formula  symmetry  case  method  remark  result  experimental value
ZrRhCuSi2  I-4m2  neutral Zr-on-Rh antisite, 25-atom cell, from the pure elements  SCAN  doubtful: it includes the strain energy of another functional's geometry  energy of formation 2.37 eV  -
ZnInGeAs3  Cm  (010) surface, 6.1 Å film  HSE06  -  conduction band minimum below the vacuum level 4.60 eV  -
zirconium niobium boride (Zr5NbB5)  No. 12  -  r2SCAN  -  average distance from B to its 6 nearest neighbors 2.409 Å  -
Mg-La-Ru compound MgLaRu  No. 189  (10-10) surface, thickness t = 6.3 Å  PBEsol  -  vacuum work function 2.88 eV  -
Rh2PdZn3  P4/mmm  neutral H interstitial, 24-atom cell  GAM  -  N(E) within ~0.4 eV of E_F 0.421 states/eV per atom  -
barium strontium sulfide (BaSr3S4)  No. 123  (110) surface, thickness t = 12.2 Å  PBEsol+D3(BJ)  -  E_vac − E_VBM 4.04 eV  -
Ta6W5Co  Immm  -  r2SCAN  -  θ_D^el 318.5 K  -
Ag4Sc4CdIn3Al4  No. 71  -  PBEsol  -  enthalpy of formation -0.32 eV per atom  -
indium gallium telluride (In2GaTe3)  No. 12  -  LDA  -  N(E) within ~0.4 eV of E_F 0.424 states/eV per atom  -
Sr-Ca-Au compound Sr2CaAu  No. 62  (010) surface, thickness t = 5.2 Å  HSE12s  -  theoretical electronic band gap 0.00 eV  -
calcium aluminum fluoride (Ca2AlF8)  -  (100)-oriented slab, roughly 13 angstroms thick, using the ordered phase's crystallographic axes, outermost calcium atoms replaced by magnesium  HISS  -  vacuum work function 10.59 eV  -
RhPt3Sb8  R-3  neutral Pt vacancy, 24-atom cell, from the pure elements  WC  -  energy of formation 2.94 eV  -
Cr-Ga compound Cr4Ga  No. 87  -  r2SCAN  -  cell volume per atom 11.8 Å3/atom  -
barium tantalum selenide (BaTaSe3)  No. 194  substitutional Sr impurity at the Ba site (Sr_Ba), sublattice concentration 1/6  AM05  doubtful: it includes the strain energy of another functional's geometry  substitution energy 0.63 eV  -
In3Ga3Al2P2As6  No. 5  -  PBEsol  -  cell volume per atom 24.0 Å3/atom  -
Au-Ag compound AuAg  No. 187  -  r2SCAN+rVV10  -  N(E) within ~0.2 eV of E_F 0.275 states/eV per atom; average band velocity magnitude at E_F 13.57 10⁵ m/s  -
tantalum niobium vanadium carbide (Ta3NbV2C6)  No. 99  neutral vacancy on the vanadium sublattice (v_V) (site 2 of 2), 48-site supercell, all Δμ = 0 relative to the elemental phases  SCAN+rVV10  doubtful: it includes the strain energy of another functional's geometry  energy of formation 4.08 eV  -
cobalt indium oxide (Co3In2O8)  No. 12  -  OFR2  doubtful: it includes the strain energy of another functional's geometry  enthalpy of formation -1.43 eV per atom  -
scandium titanium tantalum nitride (Sc3Ti2TaN6)  No. 12  neutral vacancy on the Sc sublattice (V_Sc) (site 2 of 2), 36-site supercell, all Δμ = 0 relative to the elemental phases  r2SCAN  -  energy of formation 3.64 eV  -
Ti-Cu-Ag compound Ti4Cu3Ag3  No. 38  -  PBEsol  not the ground state  enthalpy of formation 0.03 eV per atom  -
GaAl2Te3  C2/m  -  rVV10  -  hole eff. mass (directional harmonic avg.) 0.312 mₑ; arithmetic mean of the Voigt and Reuss shear moduli 13.76 GPa; polycrystalline Young's modulus (Hill) 34.64 GPa; ν_H 0.259  -
MnTeMoO6  No. 18  two-dimensional (2D) nanosheet, thickness of 2 layers  r2SCAN+rVV10  not the ground state  E_vac − E_VBM 6.39 eV  -
yttrium tantalum germanide (YTaGe)  No. 129  (100) surface, thickness t = 4.0 Å  HSEsol+SOC  -  N(E) within ~0.2 eV of E_F 0.758 states/eV per atom  -
HgZn2Te3  I-4m2  -  HSE06  -  enthalpy of formation -0.49 eV per atom  -
SrHN  No. 63  (001) surface, thickness t = 13.6 Å  PBEsol  -  E_vac − E_VBM 2.65 eV  -
lanthanum tantalum oxide (LaTaO4)  No. 36  substitutional Cu impurity at the Ta site (Cu_Ta), sublattice concentration 1/4  evGW0@r2SCAN  -  theoretical width of the largest electronic gap close to E_F 3.061 eV; theoretical HOMO-LUMO energy gap ΔE_HL 1.491 eV  -
Mg2Pb  Fm-3m  Ag substituting for Mg, 1 in 16  TPSS  -  N(E) within ~0.4 eV of E_F 0.179 states/eV per atom  -
Mg-Ru-Ga compound MgRuGa  No. 107  (110) surface, thickness t = 11.2 Å  LDA  -  N(E) within ~0.2 eV of E_F 0.649 states/eV per atom  -
Ba-Pd-Ag compound Ba3Pd7Ag2  No. 12  substitutional In impurity at the Ag site (In_Ag), sublattice concentration 1/6  BLYP  doubtful: it includes the strain energy of another functional's geometry  substitution energy -0.38 eV  -
Fe3Al  Immm  -  LDA  -  net spin moment 1.34 μB/atom  Fe3Al (Fm-3m): saturation moment per atom 1.3 μB
Ca-Mg-Cu compound CaMgCu  No. 14  -  r2SCAN  -  cell volume per atom 23.0 Å3/atom  -
strontium oxide (SrO2)  No. 71  (110) surface, thickness t = 9.1 Å  MACE-MPA-0 (machine-learned potential)  -  surface energy 0.44 J/m2  -